Calculated properties

When an In atom (with a share of the trapped electrons; neighbours O at 2.09, 2.14, 2.17 and 2.31 Å; nearest metal In at 2.83 Å; 2.7 Å from the defect) at interstitial H (charge -1; as a hydroxyl; nearest metals Zn at 2.4 Å, In at 2.6 Å, In at 2.7 Å, Zn at 2.8 Å and In at 2.9 Å) in In-Zn-O in the amorphous phase (In:Zn at. ratio 2:1) is calculated with r2SCAN (remark: a learned potential made the glass; it may ionize in a larger cell; metals trap two of the electrons, and in HSE06 such forms are almost never as stable as charge +1; includes a lasting rearrangement of the glass), the defect-induced increase in the s-electron population of the atom's sphere is 0.11.

When a nearest-neighbor Sc_Hf–C_O pair in HfO₂ (Pca2₁, no. 29) (charge 0, spin 1/2, on the O site with 3 Hf at a mean 2.10 Å, about C1 symmetry, nucleus: Sc with 6 O at 2.05 to 2.31 Å and 1 C at 2.21 Å, part of the defect, 2.21 Å from the atom with the most spin) is calculated with PBEsol on HSE06 geometries (remark: this charge is never the stable one; the electron may be partly the host's own), the local spin population from Voronoi analysis is 0.006 electrons.

We ran optB88-vdW//rev-vdW-DF2 on the surface reaction Si₃H₈(ads) → SiH₃SiH₂SiH₂(ads) + H(ads) on Ni/Si-terminated NiSi(111) initially covered with CH₂CHCH₂ at 1.7 per nm² (slab cell with a surface area of 1.16 nm²) (remark: the same calculation in rev-vdW-DF2 missed its lab check on clean surfaces' barriers; the saddle has no imaginary mode on a rigid slab; the saddle is mainly another motion than the bond's breaking) and found that its Ea from the adsorbed reactant is 0.16 eV and its activation barrier for the back reaction starting from separately adsorbed products is 1.36 eV.

When O diffusion along the Σ5 (001) twist grain boundary in bcc W is calculated with PBEsol (remark: the same calculation in r2SCAN missed its lab check), the O_i migration barrier, [310] direction is 1.01 eV and the O_i migration barrier, [-130] direction is 1.01 eV.